When a neutral vacant oxygen site (next to 1 Ti) in Ba2TiSnO6 (Amm2, orthorhombic) (calculated in a cell of 30 atoms) is calculated with PBEsol, the largest displacement magnitude among host-lattice atoms is 0.322 Å.
We ran PBE on neutral interstitial arsenic in gray As (calculated in a cell of 32 atoms) and found that its largest displacement magnitude among host-lattice atoms is 1.417 Å.
We ran r2SCAN on neutral hydrogen at an interstitial site in K3TaNb2O9 (Amm2, orthorhombic) (calculated in a cell of 30 atoms) and found that its largest displacement magnitude among host-lattice atoms is 0.275 Å.
We ran PBE on neutral interstitial phosphorus in AgP2 (P21/c, monoclinic) (calculated in a cell of 24 atoms) and found that its largest displacement magnitude among host-lattice atoms is 1.522 Å.
When a neutral vacant oxygen site (site 4 of 6) in Hf3NbO8 (Pmm2, orthorhombic) (calculated in a cell of 24 atoms) is calculated with PBE, the largest displacement magnitude among host-lattice atoms is 0.291 Å.
We ran PBEsol on a neutral Se interstitial in CuInSe2 (P-4m2) (32-atom cell) and found that its largest displacement magnitude among host-lattice atoms is 1.298 Å.
When neutral copper at an interstitial site in GeSi2O6 (C2, monoclinic) (calculated in a cell of 36 atoms) is calculated with r2SCAN, the largest displacement magnitude among host-lattice atoms is 0.719 Å.
When a neutral Mo interstitial in 2H-MoS2 (P63/mmc) (24-atom cell) is calculated with rev-vdW-DF2, the largest displacement magnitude among host-lattice atoms is 0.954 Å.